Ag₂S (silver sulfide) in Cmcm by OFR2 -> theoretical VBM–CBM gap 1.09 eV; vs observed: Ag2S (P21/c): band gap = 1.1 eV (approximate value)
ScPt₂Ga in P4/mmm by vdW-DF-cx -> E_form -0.97 eV atom⁻¹